First-principles data

| Crystal | Space group | Functional | Result |
|---|---|---|---|
| Zn6Cu5Rh | Cmmm, orthorhombic | r²SCAN | compression modulus 142 GPa |
| RaGd2F8 | C2/m | r²SCAN | valence band effective density of states N_v at 300 K 1.3e+20 per cm³; separation of the two highest valence bands in the VBM spin channel 0.11 eV; magnitude of the VBM offset between spin channels 0.40 eV |
| SnGa2Au2 | P6_3/mmc, hexagonal | r²SCAN | ε_1 at 633 nm -20; imaginary part of the relative permittivity at 633 nm 36 |
| Zn5Ce | P6/mmm, hexagonal | r²SCAN | DOS at the Fermi level 0.40 per eV per atom |